Simulation summary

monoclinic SiAsS₃ (C2/m); TASK; orientationally averaged effective hole mass (harmonic average): 1.271 m_e; median optical transition energy E_med: 4.995 eV
monoclinic Bi₂YS₄Cl (C2/m); DSH; computed smallest valence-to-conduction band gap at the same k-point: 2.952 eV
monoclinic C₂Cl₃N (P2₁/c), P = 1.5 GPa; MACE-MPA-0+D3(BJ) (machine-learned potential); volume per atom: 19.8 A^3/atom
triclinic Ge₄RuP₄ (P1), [100] axis strained by -2.25%, remaining dimensions unchanged; MS2 (remark: doubtful: the k-points may have missed a band edge, or a crossing of bands); orientationally averaged effective hole mass (harmonic average): 0.382 m_e
Cu3BiTe4 (I-42m); r2SCAN; volume per atom: 28.6 A^3/atom
monoclinic C₂H₆Hg (P2₁/c), [001], [010] shear strain component = +2.25%; rVV10; ΔE vs. the undeformed cell: 0.108 meV/atom; shear stress component: 0.158 GPa
hexagonal Ru₇Co₃ (P6̄m2); SOGGA (remark: doubtful); net magnetic moment μ: 0.36 μ_B/atom
tetragonal Pb₃Cd₂S₅ (I4/mmm), -1.5% (100) biaxial strain; LDA; orientationally averaged effective hole mass (harmonic average): 0.238 m_e
CoNi₂O₄ spinel (Fd3̄m); MACE-MPA-0 (machine-learned potential); volume per atom: 10.2 A^3/atom
orthorhombic Pd₃Co₅ (Pmm2); MACE-MPA-0 (machine-learned potential) (remark: without LO-TO splitting); highest optical phonon frequency at Γ: 244 1/cm
monoclinic CrTa₄NbGe₆ (P2/m); r2SCAN; volume per atom: 17.8 A^3/atom
ζ-FeZn₁₃, under biaxial strain of +2.4% in the (001) plane, other dimensions fixed; r2SCAN; mean nearest-neighbour distance: 2.560 Å; minimum first-shell coordination distance d_min of Zn: 2.501 Å; d_max from Zn to its first coordination shell: 3.146 Å